DFT results

* VRh (P2/m), (0 0 1) surface plane, thickness t = 19.5 Å: r2SCAN average nearest-neighbour interatomic distance 2.543 Å, slab thickness between the outermost nuclei 17.34 Å, smallest interatomic separation 2.491 Å
* In<sub>2</sub>Al<sub>5</sub>P<sub>5</sub>As<sub>2</sub> (R3m), neutral P interstitial, relative to the pure elements, supercell of 42 atoms: PBEsol (remark: doubtful: it relaxed to a cell whose proportions differ from the given one's by over 8%) E<sub>f</sub> 2.42 eV
* H<sub>2</sub>V<sub>2</sub>O<sub>5</sub> (C2/m), (1 0 0) surface plane, thickness t = 6.0 Å: PBEsol work function Φ 4.79 eV
* Hf3Zr3NbN8 (R-3m), neutral Zr vacancy, 30-atom cell, from the pure elements: PBEsol E<sub>f</sub> 3.96 eV
* SrPdAg<sub>4</sub> (F-43m): r2SCAN+rVV10 DOS within ~0.4 eV of E<sub>F</sub> 0.276 states/eV per atom
* CrPd<sub>6</sub>Ru<sub>2</sub> (Immm): MACE-MPA-0 (machine-learned potential) modulus of rigidity (Hill average) 72.21 GPa, aggregate Young's modulus Y (VRH) 188.9 GPa, highest Γ-point phonon frequency of the simulation cell 177.7 cm^-1, VRH Poisson's ratio 0.308, aggregate compressional wave velocity V<sub>P</sub> 4.847 km/s, v<sub>t</sub> (polycrystal) 2.553 km/s
* InGa5Se5S (Cm), sheet, 1 layer: HSE06+D3 cleavage energy 0.20 J m⁻²
* Ba<sub>2</sub>Au<sub>2</sub>SnAs (P-6m2): PBEsol volume 28.8 A^3/atom
* ZrVGe (I4/mmm), (001) surface, 14.4 Å film: r2SCAN+rVV10 work function Φ 3.05 eV
* AgCu<sub>6</sub> (Immm), (1 1 0) surface plane, thickness t = 6.3 Å: PBEsol work function Φ 4.86 eV
* Ga<sub>2</sub>O<sub>3</sub> (Pbcn), (1 0 0) surface plane, thickness t = 7.4 Å: PBEsol surface formation energy 1.20 J m⁻²
* Bi2STeI2 (Pm): HSE06+D3 computed energy band gap 1.89 eV
* ordered PtS<sub>0.6</sub>Se<sub>1.2</sub>Te<sub>0.2</sub> (P3m1), neutral antisite Se on the S sublattice (site 3 of 3), periodic cell with 45 atoms: GFN1-xTB (tight binding) DOS within ~0.4 eV of E<sub>F</sub> 0.300 states/eV per atom
* 1T-TaS<sub>2</sub>, Cu at the Ta position, 1 out of 9: r2SCAN+rVV10 DOS within ~0.4 eV of E<sub>F</sub> 0.360 states/eV per atom
* BiIn<sub>3</sub>Se<sub>6</sub> (P2<sub>1</sub>/m), (0 1 0) surface plane, thickness t = 4.1 Å: HSE12 computed energy band gap 2.58 eV
* ScPd<sub>6</sub>Pb<sub>2</sub> (P-62m): SCAN+rVV10 enthalpy of formation -0.44 eV per atom